Computed values

* TiPd4 in I4/m: HSE06 (remark: doubtful: it includes the strain energy of another functional's geometry) formation energy -0.59 eV/atom